First-principles data

Pb2NbO4 (I4/mmm), on the lattice of Ba2NbO4 / BEEF-vdW / density of states within about 0.2 eV of the Fermi energy: 0.464 states/eV per atom
Fe3Ni5 (R-3m, No. 166) / r2SCAN / density of states within about 0.2 eV of the Fermi energy: 0.826 states/eV per atom / spin polarisation near the Fermi level: -66.53 % / largest local magnetic moment (spin contribution): 2.922 μB
Au6BBi2 (Fm-3m, No. 225) / TM (remark: doubtful) / density of states within about 0.2 eV of the Fermi energy: 0.380 states/eV per atom
Fe3Sn2 (R-3m, No. 166), [0001] axis strained uniaxially by +1% / r2SCAN / density of states within about 0.2 eV of the Fermi energy: 0.507 states/eV per atom / spin polarisation near the Fermi level: -21.33 % / largest local magnetic moment (spin contribution): 2.477 μB; vs expt.: unstrained Fe3Sn2 (rhombohedral, R-3m): ordered moment = 2.02 μB (for Fe, 4.2 K)